Calculated properties

Ni7Sr8H24 (Pm-3m, cubic) was studied in PBEsol, where its shear elastic modulus equals 45 GPa and its Young's modulus E equals 113 GPa. Within r2SCAN, AuVS2 (P63/mmc) is found to have a shear elastic modulus of 51 GPa and a Young's modulus E of 127 GPa. Within r2SCAN, Ga2In7ZnON9 (Cm, monoclinic) is found to have a shear elastic modulus of 61 GPa and a Young's modulus E of 161 GPa. ZnMoO4 (P2/c) was studied in r2SCAN, where its shear elastic modulus equals 38 GPa and its Young's modulus E equals 104 GPa. 3R-CuLaO2 was studied in r2SCAN+U, where its shear elastic modulus equals 27 GPa and its Young's modulus E equals 75 GPa. Ni2LuB2C (I4/mmm, tetragonal) was studied in r2SCAN, where its shear elastic modulus equals 85 GPa and its Young's modulus E equals 224 GPa. Within r2SCAN+rVV10, MnSnN2 (Pna21) is found to have a shear elastic modulus of 50 GPa and a Young's modulus E of 133 GPa. Ru3Ti3As2P (P-62m, hexagonal) was studied in r2SCAN+rVV10, where its shear elastic modulus equals 102 GPa and its Young's modulus E equals 265 GPa. Within r2SCAN+rVV10, TlAlSe2 (I4/mcm) is found to have a shear elastic modulus of 17 GPa and a Young's modulus E of 43 GPa. ordered SnTe0.8Se0.2 (I4/m, tetragonal) was studied in r2SCAN+rVV10, where its shear elastic modulus equals 31 GPa and its Young's modulus E equals 77 GPa. Pd2S (P42/nnm, tetragonal) was studied in r2SCAN, where its shear elastic modulus equals 21 GPa and its Young's modulus E equals 61 GPa. Within r2SCAN, Ga2CoFe4 (R-3m, rhombohedral) is found to have a shear elastic modulus of 65 GPa and a Young's modulus E of 170 GPa. Within r2SCAN+rVV10, HfSnS2 (P63/mmc) is found to have a shear elastic modulus of 25 GPa and a Young's modulus E of 66 GPa. Within r2SCAN, Mg9Sr8Na7 (P-3m1, trigonal) is found to have a shear elastic modulus of 5 GPa and a Young's modulus E of 15 GPa. GaSn3Sb4 (Pm-3m) was studied in r2SCAN, where its shear elastic modulus equals 27 GPa and its Young's modulus E equals 71 GPa. Mo2VLa2TlO12 (P-1, triclinic) was studied in r2SCAN, where its shear elastic modulus equals 24 GPa and its Young's modulus E equals 64 GPa. Within r2SCAN, Ga5Zn3Ba4 (P-6m2, hexagonal) is found to have a shear elastic modulus of 19 GPa and a Young's modulus E of 50 GPa. Pd4Ta (I4/m, tetragonal) was studied in PBEsol, where its shear elastic modulus equals 79 GPa and its Young's modulus E equals 212 GPa. Within r2SCAN+U, Al2Fe3Si3O12 garnet is found to have a shear elastic modulus of 97 GPa and a Young's modulus E of 246 GPa. Measurements on Al2Fe3Si3O12 (Ia-3d) find a shear modulus of 99 GPa (almandine garnet) and a Young's modulus of 241.8 GPa (almandine). SnGaIn2Ni2O8 (Cm, monoclinic) was studied in r2SCAN, where its shear elastic modulus equals 50 GPa and its Young's modulus E equals 136 GPa. Within PBEsol, La2Si2ON4 (P21) is found to have a shear elastic modulus of 69 GPa and a Young's modulus E of 179 GPa. La2Mn3Cu9P7 (P-6) was studied in r2SCAN, where its shear elastic modulus equals 59 GPa and its Young's modulus E equals 150 GPa. Within r2SCAN, NiY3LaTe4 (R3m, rhombohedral) is found to have a shear elastic modulus of 19 GPa and a Young's modulus E of 52 GPa. MgSc4B6 (Cmmm, orthorhombic) was studied in r2SCAN, where its shear elastic modulus equals 114 GPa and its Young's modulus E equals 258 GPa. Within r2SCAN+U, CsVO3 (Pbcm) is found to have a shear elastic modulus of 13 GPa and a Young's modulus E of 34 GPa. Within r2SCAN+rVV10, NiGeS (P213, cubic) is found to have a shear elastic modulus of 89 GPa and a Young's modulus E of 217 GPa. RuP4 (C2/c, monoclinic) was studied in r2SCAN, where its shear elastic modulus equals 113 GPa and its Young's modulus E equals 274 GPa. Within r2SCAN+rVV10, K4AgTe3 (I4/mcm) is found to have a shear elastic modulus of 15 GPa and a Young's modulus E of 37 GPa. Within r2SCAN+D4, Pt2Te (Cmcm, orthorhombic) is found to have a shear elastic modulus of 36 GPa and a Young's modulus E of 90 GPa. BiMg3N (P63/mmc, hexagonal) was studied in r2SCAN, where its shear elastic modulus equals 57 GPa and its Young's modulus E equals 137 GPa. AlHg2CuTe4 (Pmn21, orthorhombic) was studied in r2SCAN, where its shear elastic modulus equals 19 GPa and its Young's modulus E equals 49 GPa. rock salt RaS was studied in r2SCAN, where its shear elastic modulus equals 23 GPa and its Young's modulus E equals 58 GPa.